Computed values

According to optB86b-vdW, zabuyelite (Li$_{2}$CO$_{3}$) has a formation energy from the elements of -2.0 eV atom⁻¹. When Li2CO3 (C2/c) is measured, the formation enthalpy is -1215.9 kJ/mol (298 K).